At the r2SCAN meta-GGA level, orthorhombic BaS3 (Aea2, #41) (-1.2% uniaxial strain along [010]) shows an energy relative to the unstrained cell of 0.347 meV/atom and a uniaxial stress, positive in tension of -0.304 GPa. According to MS1, Ga3Al2N4As (Cm) has a density of states within about 0.2 eV of the Fermi level of 0.035 states/eV per atom. According to HSE06 hybrid DFT, cubic WRh7 (Fm-3m, #225) has a density of states within about 0.2 eV of the Fermi level of 0.673 states/eV per atom, a shear modulus (Hill average) of 186.6 GPa, a Young's modulus (Hill average) of 465.8 GPa, an elastic constant C11 of 501.2 GPa, an elastic constant C12 of 212.1 GPa and an elastic constant C44 of 221.3 GPa. At the optB88-vdW level, trigonal La2S2Te (P-3m1, #164) shows a formation energy of -2.21 eV/atom. At the HSE06+D3(BJ) level, monoclinic InGa3TeSe2S (Cm, #8) shows a calculated band gap of 1.50 eV. At the HSE06 hybrid DFT level, trigonal Mg2ZnAs2 (P3m1, #156) shows a calculated smallest direct gap of 1.455 eV. According to r2SCAN meta-GGA, CoGe2 (Cmce) (+3.6% shear strain between [001] and [100]) has a mean distance to the nearest neighbour of 2.425 Å, a shortest distance from Ge to its first shell of neighbours of 2.416 Å and a longest distance from Ge to its first shell of neighbours of 2.985 Å. At the DFT (PBEsol) level, monoclinic HfTi5Mo2Ga4 (C2/m, #12) (+2.4% biaxial strain in the (001) plane) shows a volume of 16.2 Å³/atom. At the MACE-MPA-0 (machine-learned potential) level, rhombohedral V4Cr (R-3m, #166) (+2.25% shear strain between [11-20] and [0001]) shows a lowest optical phonon at the zone centre (negative if imaginary) of 212.3 cm⁻¹. At the PET-MAD-S 1.6 (machine-learned potential) level, tetragonal Hf5Pt3 (P-4m2, #115) (+2% uniaxial strain along [001]) (remark: without LO-TO splitting) shows a highest zone-center phonon of 227 cm-1. According to MS1, Hg3MgS4 (P-43m) has a formation energy of -0.48 eV/atom. At the DFT (PBEsol) level, monoclinic TlInTi2O7 (C2, #5) shows a volume of 14.1 Å³/atom. According to DFT-LDA, tetragonal WCuPtNi (I-4m2, #119) has a volume of 12.7 Å³/atom. At the r²SCAN+SOC level, tetragonal MgHgC4N4S4 (I-4, #82) shows an electron effective mass of 2.06 m_e. According to r2SCAN meta-GGA, hexagonal NbNiCuAl (P-6m2, #187) has a resistivity from phonons at 300 K (in the basal plane) of 55.68 μΩ cm, a resistivity from phonons at 300 K (along c) of 68.39 μΩ cm, an electron-phonon coupling constant λ of 0.349 and an electrons' mean free path at 300 K of 4.683 nm. At the DFT-LDA level, CsPS3 (Immm) shows a formation energy of -0.83 eV/atom.